[r2SCAN meta-GGA] tetragonal Ga₂Sn₂Bi (I4/mmm), neutral Ga vacancy defect (Vac_{Ga}), 25-atom cell, from the pure elements (remark: doubtful: the cells may differ in a second way, such as a distortion that only some of them made, so their differences needn't come from the stated change): ΔEf = -0.25 eV
[HSE06 hybrid DFT] cubic ZnGaBi (F-43m), neutral Ga vacancy defect (Vac_{Ga}), 24-atom cell, from the pure elements (remark: doubtful: it includes the strain energy of another functional's geometry): ΔEf = 0.25 eV
[r2SCAN+rVV10] tetragonal MnHfAs₂O₈ (I-4m2), neutral O vacancy defect (Vac_{O}) (3-fold site), 36-atom cell, from the pure elements (remark: not the ground state): ΔEf = 2.57 eV
[PET-OMat-S (machine-learned potential)] orthorhombic TaW₂Mo (Immm), neutral W antisite on the Ta site (W_{Ta}), 36-atom cell, from the pure elements: ΔEf = 0.33 eV